Simulation summary

r²SCAN + SOC gives CaSn2S3 in I4/mmm, no. 139 (remark: The undoped crystal's own electrons and holes change the coefficient by 10 μV/K or more up to 10¹⁹ per cm³ at 600 K and up to 10¹⁹ at 900 K, and the second set's often at heavier doping and lower temperature too. Those values hang on the gap, and on giving electrons and holes the same relaxation time. r2SCAN usually makes a gap too narrow. HSE06 gives these bands a gap of 0.47 eV) an intrinsic c-axis thermopower at 900 K of 1 μV/K.

r²SCAN gives Y2Pt2Cu in Immm a Pt-site V_zz of 36.4 ×10²¹ V/m² and an asymmetry parameter η of the Pt EFG tensor of 0.50.

r²SCAN + SOC predicts that FeNiSi in P-62m has a μ_orb of Fe (spins ∥ c) of 0.048 μ_B and an iron orbital moment m_orb for S ∥ a of 0.051 μ_B.

r²SCAN gives Mn2Ru(CN)6 in P-31m, no. 162 (for T = 300 K) a median mean free path of heat carriers of 29 nm, a median speed of heat-carrying phonons of 2.8 km/s and a median relaxation time of heat-carrying phonons of 8.9 ps.

r²SCAN + SOC predicts that Co5Ni4Pt4 in I4/m, no. 87 has a MAE density of 1.95 MJ/m³, a magnetic anisotropy energy (MAE) of 0.22 meV per magnetic atom, an anisotropy field of 4.7 T, a magnetic hardness parameter of 1.50 and a theoretical maximum energy product of 216 kJ/m³.

r²SCAN gives Pd14AuGe in Amm2, no. 38 an Au-site V_zz of 13.9 ×10²¹ V/m², an asymmetry parameter η of the Au EFG tensor of 0.17, an Au quadrupolar coupling constant C_Q (absolute value) of 184 MHz and a highest Au NQR frequency of 92.4 MHz.

r²SCAN + SOC gives Cr3N2 in I4/mmm, no. 139 a MAE density of -1.01 MJ/m³ and a magnetic anisotropy energy (MAE) of -0.10 meV per magnetic atom.

r²SCAN + SOC gives ScTa2Mn9 in R-3m a MAE density of 1.43 MJ/m³ and a magnetic anisotropy energy (MAE) of 0.18 meV per magnetic atom.

r²SCAN predicts that Mg4RhAu2 in R-3m, no. 166 has an Au-site V_zz of -5.26 ×10²¹ V/m², an asymmetry parameter η of the Au EFG tensor of 0.00, an Au quadrupolar coupling constant C_Q (absolute value) of 69.5 MHz and a highest Au NQR frequency of 34.8 MHz.

r²SCAN gives the 197Au Mössbauer spectrum of Mg5Au2Sn2 in Cmce an Au quadrupole splitting of -1.76 mm/s, an Au-site V_zz of -16.3 ×10²¹ V/m² and an asymmetry parameter η of the Au EFG tensor of 0.35.

r²SCAN predicts that Ir-193 Mossbauer data on Ca2Ru3Ir2B4 in Fmmm, no. 69 has an Ir quadrupole splitting of 3.62 mm/s, an Ir-site V_zz of 23.1 ×10²¹ V/m² and an asymmetry parameter η of the Ir EFG tensor of 0.31.

r²SCAN gives Ni14IrSn in Amm2, no. 38 an Ir-site V_zz of 5.73 ×10²¹ V/m², an asymmetry parameter η of the Ir EFG tensor of 0.91, an Ir quadrupolar coupling constant C_Q (absolute value) of 113 MHz and a highest Ir NQR frequency of 63.9 MHz.

r²SCAN gives Sc6Ag5Au in Cmmm an Au-site V_zz of -1.25 ×10²¹ V/m², an asymmetry parameter η of the Au EFG tensor of 0.49, an Au quadrupolar coupling constant C_Q (absolute value) of 16.5 MHz and a highest Au NQR frequency of 8.56 MHz.

HSE06 + SOC predicts that CB electrons in InGa5As4 in R3m, no. 160 has a Seebeck coefficient (1e+18 cm⁻³ doping, 600 K) of 0 μV/K.

r²SCAN predicts that Zr6CrIn2 in P-62m has an asymptotic Curie temperature of -526 K.

r²SCAN gives Au-197 Mossbauer data on Sc8Cu2Au in C2/m, no. 12 an Au quadrupole splitting of 1.10 mm/s, an Au-site V_zz of 10.0 ×10²¹ V/m² and an asymmetry parameter η of the Au EFG tensor of 0.50.

r²SCAN predicts that Ag5PS4Cl2 in Amm2 has an Ag root mean square displacement (1D RMSD) at 298 K of 0.222 Å, a P root mean square displacement (1D RMSD) at 298 K of 0.113 Å, a S root mean square displacement (1D RMSD) at 298 K of 0.134 Å and a Cl root mean square displacement (1D RMSD) at 298 K of 0.181 Å.

r²SCAN + SOC gives Y2MgMnC in P4/mmm, no. 123 a μ_orb of Mn (spins ∥ c) of 0.004 μ_B and a manganese orbital moment m_orb for S ∥ a of 0.004 μ_B.

HSE gives Se vacancy in Bi4SiSe7 in P-3m1 (site 2d at 1/3 2/3 0.66) (remark: By its imaginary polar vibration the perfect crystal would distort at 0 K, and these numbers are for the undistorted form) a trap level E_t − E_v (2+/0) of 0.55 eV and a trap depth E_c − E_t (2+/0) of 0.26 eV.

HSE predicts that a S interstitial (S_i) in Ta2PdS6 in C2/m, no. 12 has a trap level E_t − E_v (2+/0) of 0.13 eV and a trap depth E_c − E_t (2+/0) of 0.17 eV.

r²SCAN+rVV10 with HSE06 band edges gives an I antisite on the O site (I_O) in Rb2K2OI2 in I4/mmm, no. 139 (in the growth limit that most favours this defect) (remark: further charges may be stable) a charge-state +1 formation energy (E_F at the VB maximum) of 0.05 eV and a charge-state 0 formation energy (E_F at the VB maximum) of 2.35 eV.

r²SCAN + SOC gives TlCrS2 in R3m a μ_orb of Cr (spins ∥ c) of -0.019 μ_B.

r²SCAN gives KIrPtGe2 in I-4m2, no. 119 an Ir-site V_zz of 12.8 ×10²¹ V/m² and an asymmetry parameter η of the Ir EFG tensor of 0.00.

r²SCAN predicts that NpBe2Si2 in P4/nmm, no. 129 has an energy above the ground-state hull of 16 meV per atom.